In2GaP2As (P3m1, no. 156) by LDA (remark: doubtful: it includes the strain energy of another functional's geometry) → formation energy from the elements -0.25 eV atom⁻¹
titanium orthosilicate (TiSiO4) (P63mc, no. 186) by AM05 (remark: doubtful: it includes the strain energy of another functional's geometry) → formation energy from the elements -2.83 eV atom⁻¹
Hg4PbSiP4 (Amm2, no. 38) by PBE (remark: doubtful: it includes the strain energy of another functional's geometry) → formation energy from the elements 0.20 eV atom⁻¹
Ba2PTaO6 (P4/mmm, no. 123) by LDA → formation energy from the elements -2.98 eV atom⁻¹